Computed values

Dy2 Na3 S6 Sm1 (C2/m) / DFT-r2SCAN / volume per atom 23 Å³ per atom
O4 Pr2 Pt1 (Cmce) / DFT-r2SCAN / volume per atom 15 Å³ per atom
Co1 Mg3 Sc3 (Fd-3m) / DFT-r2SCAN / volume per atom 22 Å³ per atom
Bi6 Sr1 Y5 (C2/m) / r2SCAN+rVV10 / volume per atom 32 Å³ per atom
Au2 N1 O1 Ti6 (Fm-3m) / DFT-r2SCAN / volume per atom 14 Å³ per atom
C14H32B2MnO18 (P-1) / r2SCAN+rVV10 / volume per atom 9 Å³ per atom
Br5 Ce1 Cs2 (Pnma) / r2SCAN+U / volume per atom 39 Å³ per atom
Mo1 Ru5 Sc4 (P4/mmm) / DFT-r2SCAN / volume per atom 16 Å³ per atom